First-principles data

V6Ba10O25 in P-6, no. 174 by r2SCAN -> atomic volume 18 Å³/atom